{"formula": "interstitial-type H defect near the boundary of non-crystalline SiO2 on non-crystalline InGaZnO4", "case": "d = 1.0 Å from interface 1 into a-InGaZnO4, bonding: 1 O (q = +1), 2 Ga (q = -1)", "xc": "HSE06", "remark": "one site in one model; a metastable level; the glass itself may hold the carrier; this method missed its lab check; includes rebonding", "vertical trap level E_T − E_V(a-InGaZnO4) for charge 0 → -1 [eV]": 3.48, "Franck-Condon shift in the final state of the 0 → -1 charge transition [eV]": 1.80, "vertical trap level E_T − E_V(a-InGaZnO4) for charge -1 → 0 [eV]": 0.14, "Franck-Condon shift in the final state of the -1 → 0 charge transition [eV]": 1.54, "mass-weighted distortion ΔQ (0/-1) [amu^½ Å]": 10.0}
{"formula": "missing O atom near the interface of amorphous Al2O3 with amorphous InGaZnO4", "case": "interface 2, depth 2.0 Å into a-Al2O3, 2 aluminum neighbors", "xc": "HSE06", "remark": "one site in one model; one charge is only metastable; not converged with the cell's size; a lower structure may be missing; this method missed its lab check; includes rebonding", "vertical trap level E_T − E_V(a-InGaZnO4) for charge +1 → +2 [eV]": 0.90, "Franck-Condon shift in the final state of the +1 → +2 charge transition [eV]": 3.93, "mass-weighted distortion ΔQ (+2/+1) [amu^½ Å]": 16.9}